With LDA, we obtain for Al0.75Sc0.25N (wurtzite), Si content 6.25% of cation sites, compensating cation vacancies 2.08% of cation sites (film orientation (0001), +3% biaxial strain, single quasi-random Al32Sc12Si3N48 supercell, mono-domain) (remark: the same calculation in r2SCAN+rVV10 missed its lab check; functionals disagree widely) an effective piezoelectric coefficient d33,f of a clamped film along the film normal of 33.88 pm/V.

With r2SCAN+rVV10, we obtain for polar orthorhombic (Pca21) ZrO2 with Lu on 6.25% of the cation sites and compensating vacancies on 1.56% of the O sites ((111) film at 0% biaxial strain, one quasi-random Zr30Lu2O63 cell, single domain, axis 1 the long one and 3 along the polarization as counted from fluorite) (remark: not checked against measurements) an effective piezoelectric coefficient d33,f of a clamped film along the film normal of -1.63 pm/V.

Calculations on Y-substituted wurtzite AlN (16.7% cation-site substitution) (film orientation (0001), -3% biaxial strain, single quasi-random Al40Y8N48 supercell, mono-domain) with r2SCAN+rVV10 (remark: this method missed its lab check) yield an effective piezoelectric coefficient d33,f of a clamped film along the film normal of 3.28 pm/V.

Calculations on polar Pca2₁ HfO2 containing Al on 18.8% of cation sites together with compensating O-site vacancies on 4.69% of O sites (mechanically free, single Hf26Al6O61 SQS, monodomain, long axis as 1, polarization as 3, sign of P taken from the fluorite reference) with r2SCAN+rVV10 (remark: not checked against measurements; the polar phase is strongly distorted) yield a d33,f with in-plane substrate clamping, along c of -14.30 pm/V.

With r²SCAN, we obtain for (Mg, Hf)-codoped w-AlN with Mg on 16.7% and Hf on 16.7% of cation sites (film orientation (0001), +3% biaxial strain, single quasi-random Al32Mg8Hf8N48 supercell, mono-domain) (remark: the same calculation in r2SCAN+rVV10 missed its lab check) an effective piezoelectric coefficient d33,f of a clamped film along the film normal of 21.89 pm/V.

Calculations on polar Pca2₁ HfO2 containing Gd on 6.25% of cation sites together with compensating O-site vacancies on 1.56% of O sites (ε_biax = -1%, (111) film, one Hf30Gd2O63 SQS, monodomain, axes: 1 long, 3 along P (P = 0 in fluorite)) with LDA (remark: not checked against measurements) yield an effective piezoelectric coefficient d33,f of a clamped film along the film normal of -2.17 pm/V.

With LDA, we obtain for In-substituted wurtzite GaN (33.3% cation-site substitution) (film orientation (0001), 0% biaxial strain, single quasi-random Ga32In16N48 supercell, mono-domain) (remark: the same calculation in r2SCAN+rVV10 missed its lab check) an effective piezoelectric coefficient d33,f of a clamped film along the film normal of 2.92 pm/V.

With r2SCAN+rVV10, we obtain for polar orthorhombic (Pca21) ZrO2 with Si on 6.25% of the cation sites (ε_biax = -1%, (111) film, one Zr30Si2O64 SQS, monodomain, axes: 1 long, 3 along P (P = 0 in fluorite)) (remark: not checked against measurements) an effective piezoelectric coefficient d33,f of a clamped film along the film normal of -5.54 pm/V.

Calculations on polar orthorhombic (Pca21) Hf0.5Zr0.5O2 with Ge on 6.25% of the cation sites (ε_biax = +2%, (111) film, one Hf15Zr15Ge2O64 SQS, monodomain, axes: 1 long, 3 along P (P = 0 in fluorite)) with GGA-PBEsol (remark: not checked against measurements; functionals disagree widely) yield an effective piezoelectric coefficient d33,f of a clamped film along the film normal of -0.15 pm/V.

Calculations on polar Pca2₁ Hf0.5Zr0.5O2 containing Y on 6.25% of cation sites together with compensating O-site vacancies on 1.56% of O sites (ε_biax = +2%, (111) film, one Hf15Zr15Y2O63 SQS, monodomain, axes: 1 long, 3 along P (P = 0 in fluorite)) with GGA-PBEsol (remark: not checked against measurements) yield an effective piezoelectric coefficient d33,f of a clamped film along the film normal of 0.64 pm/V.

With LDA, we obtain for polar orthorhombic (Pca21) HfO2 with N on 3.12% of the anion sites and compensating vacancies on 1.56% of the O sites ((001) film at +2% biaxial strain, Hf32O61N2 cell, single domain, axis 1 the long one and 3 along the polarization as counted from fluorite) (remark: not checked against measurements) an effective piezoelectric coefficient d33,f of a clamped film along the film normal of -4.52 pm/V.

With r2SCAN+rVV10, we obtain for polar orthorhombic (Pca21) Hf0.5Zr0.5O2 (ε_biax = -2%, (011) film, one Hf16Zr16O64 SQS, monodomain, axes: 1 long, 3 along P (P = 0 in fluorite)) (remark: not checked against measurements) an effective piezoelectric coefficient d33,f of a clamped film along the film normal of -1.10 pm/V.

With r²SCAN, we obtain for (Ca, Zr)-codoped w-GaN with Ca on 8.33% and Zr on 8.33% of cation sites (film orientation (0001), +2% biaxial strain, single quasi-random Ga40Ca4Zr4N48 supercell, mono-domain) (remark: the same calculation in r2SCAN+rVV10 missed its lab check) an effective piezoelectric coefficient d33,f of a clamped film along the film normal of 5.53 pm/V.

Calculations on Sc-substituted wurtzite GaN (33.3% cation-site substitution) (film orientation (0001), -1% biaxial strain, single quasi-random Ga32Sc16N48 supercell, mono-domain) with LDA (remark: the same calculation in r2SCAN+rVV10 missed its lab check) yield an effective piezoelectric coefficient d33,f of a clamped film along the film normal of 5.68 pm/V.

Calculations on In-substituted wurtzite AlN (33.3% cation-site substitution) (film orientation (0001), +3% biaxial strain, single quasi-random Al32In16N48 supercell, mono-domain) with r2SCAN+rVV10 (remark: this method missed its lab check) yield an effective piezoelectric coefficient d33,f of a clamped film along the film normal of 7.10 pm/V.

Calculations on polar orthorhombic (Pca21) ZrO2 with Gd on 6.25% of the cation sites and compensating vacancies on 1.56% of the O sites ((001) film at -1% biaxial strain, one quasi-random Zr30Gd2O63 cell, single domain, axis 1 the long one and 3 along the polarization as counted from fluorite) with r2SCAN+rVV10 (remark: not checked against measurements; functionals disagree widely) yield an effective piezoelectric coefficient d33,f of a clamped film along the film normal of -2.20 pm/V.

With r2SCAN+rVV10, we obtain for polar Pca2₁ HfO2 containing Ca on 3.12% of cation sites together with compensating O-site vacancies on 1.56% of O sites (ε_biax = +2%, (001) film, one Hf31CaO63 SQS, monodomain, axes: 1 long, 3 along P (P = 0 in fluorite)) (remark: not checked against measurements) an effective piezoelectric coefficient d33,f of a clamped film along the film normal of -5.47 pm/V.

With GGA-PBEsol, we obtain for polar Pca2₁ Hf0.5Zr0.5O2 containing Lu on 6.25% of cation sites together with compensating O-site vacancies on 1.56% of O sites (ε_biax = 0%, (111) film, one Hf15Zr15Lu2O63 SQS, monodomain, axes: 1 long, 3 along P (P = 0 in fluorite)) (remark: not checked against measurements) an effective piezoelectric coefficient d33,f of a clamped film along the film normal of -1.61 pm/V.

Calculations on polar Pca2₁ Hf0.75Zr0.25O2 containing Al on 12.5% of cation sites together with compensating O-site vacancies on 3.12% of O sites (mechanically free, single Hf21Zr7Al4O62 SQS, monodomain, long axis as 1, polarization as 3, sign of P taken from the fluorite reference) with LDA (remark: not checked against measurements) yield a d33,f with in-plane substrate clamping, along c of -6.80 pm/V.

With r2SCAN+rVV10, we obtain for polar Pca2₁ ZrO2 containing Ga on 6.25% of cation sites together with compensating O-site vacancies on 1.56% of O sites (ε_biax = 0%, (111) film, one Zr30Ga2O63 SQS, monodomain, axes: 1 long, 3 along P (P = 0 in fluorite)) (remark: not checked against measurements) an effective piezoelectric coefficient d33,f of a clamped film along the film normal of -3.79 pm/V.

Calculations on (Zn, Hf)-codoped w-Al0.67Sc0.33N with Zn on 8.33% and Hf on 8.33% of cation sites (fully relaxed, single Al24Sc16Hf4Zn4N48 SQS, single domain) with LDA (remark: the same calculation in r2SCAN+rVV10 missed its lab check; functionals disagree widely) yield a d33,f with in-plane substrate clamping, along c of 36.42 pm/V.

With r2SCAN+rVV10, we obtain for In-substituted wurtzite AlN (16.7% cation-site substitution) (film orientation (0001), -2% biaxial strain, single quasi-random Al40In8N48 supercell, mono-domain) (remark: this method missed its lab check) an effective piezoelectric coefficient d33,f of a clamped film along the film normal of 2.56 pm/V.

Calculations on polar orthorhombic (Pca21) HfO2 with La on 6.25% of the cation sites and compensating vacancies on 1.56% of the O sites ((111) film at +1% biaxial strain, one quasi-random Hf30La2O63 cell, single domain, axis 1 the long one and 3 along the polarization as counted from fluorite) with GGA-PBEsol (remark: not checked against measurements) yield an effective piezoelectric coefficient d33,f of a clamped film along the film normal of -2.13 pm/V.

With r2SCAN+rVV10, we obtain for (Mg, Si)-codoped w-AlN with Mg on 8.33% and Si on 8.33% of cation sites (film orientation (0001), -3% biaxial strain, single quasi-random Al40Mg4Si4N48 supercell, mono-domain) (remark: this method missed its lab check) an effective piezoelectric coefficient d33,f of a clamped film along the film normal of 2.19 pm/V.